Simulation summary

With optB88-vdW//rev-vdW-DF2, we obtain for atomic N adsorbed on Ru(0001) precovered with 0.6 cymene per nm² (1.59 nm² cell, cymene: p-cymene) (remark: the same calculation in rev-vdW-DF2 missed its lab check on clean surfaces) a formation energy relative to NH3(g) and H2(g) of -0.43 eV.

With PBEsol on r2SCAN geometries, we obtain for Ge migration by the vacancy mechanism in RuSi in Pm-3m (on Ru's site, paired with a vacancy of Ru) (remark: the same calculation in r2SCAN missed its lab check; may not be converged with the cell's size; an upper bound) an activation energy for diffusion with a frozen-in vacancy concentration of 2.89 eV.

With optB88-vdW//rev-vdW-DF2, we obtain for SiI3CH3* → CH3* + SiI3* on the Si-terminated HfSi(210) surface (b < c < a) (remark: not checked against measurements; an adsorbate has partly split) a reaction energy relative to isolated adsorbed species, without coadsorbate interactions of 0.12 eV.

Calculations on one Ag atom adsorbed on the Cu(110) slab with an applied equibiaxial tensile strain of 1.5% with transition-state theory on r2SCAN+rVV10 (remark: not checked against measurements) yield a per-path rate constant for hopping in the lowest-barrier direction at 25 °C of 4.1e+07 s⁻¹, a per-path rate constant for hopping in the lowest-barrier direction at 100 °C of 3.4e+08 s⁻¹, a per-path rate constant for hopping in the lowest-barrier direction at 250 °C of 3.9e+09 s⁻¹ and a per-path rate constant for hopping in the lowest-barrier direction at 400 °C of 1.5e+10 s⁻¹.